According to DFT-LDA, the (010) surface of CdBiS<sub>2</sub>Br (C2/m) (6.0 Å film) (remark: doubtful: it includes the strain energy of another functional's geometry) has a surface energy of 0.7 J/m².
At the GGA-PBEsol level, the (001) surface of epsilon-FeSi-type nickel monosilicide (6.8 Å film) shows a work function of 4.7 eV. Experiment gives NiSi (Pnma) a work function of 4.84 eV.
According to GGA-PBE, BiAs<sub>3</sub>Al<sub>4</sub>O<sub>12</sub> (R3m) has a density of 5.234 g/cm³, a mean distance to the nearest neighbour of 1.856 Å, a lattice constant a of 10.77 Å, a lattice constant c of 6.954 Å, a mean distance from Bi to its 3 nearest neighbours of 2.223 Å and a mean distance from As to its 3 nearest neighbours of 1.870 Å.
At the PET-OMAD-S (machine-learned potential) level, In4AlAsP3Sb (P1) shows a shear modulus (Hill average) of 28.15 GPa, a Young's modulus (Hill average) of 72.92 GPa, a highest zone-centre vibration of the computed cell of 393.1 cm⁻¹ and an energy of mixing from In4AlP4Sb and In4AlAs4Sb in the I-4 structure of 0.438 meV/atom.
According to vdW-DF, a neutral O vacancy (site 4 of 6) in MgSnO2 (Pm) (24-atom cell, from the pure elements) (remark: doubtful: it includes the strain energy of another functional's geometry) has a defect formation energy of 6.2 eV.
At the GGA-PBE level, the (11-20) surface of HfZr<sub>2</sub>S<sub>6</sub> (P-3m1) (7.0 Å film) shows an electron affinity of 4.7 eV.
According to SevenNet-0+D3(BJ) (machine-learned potential), F substituting for O (3-fold site) in NaBiTi2O6 (C2/m) (1 in 18) has a substitution energy of -0.3 eV.
At the GGA-PBE level, neutral antisite Ge on the Sn sublattice in Sn<sub>3</sub>Ge<sub>3</sub>N<sub>8</sub> (P-6) (28-atom cell) shows a mean outward shift of the defect site's first shell of neighbours of -0.157 Å and a largest shift of a host atom of 0.254 Å.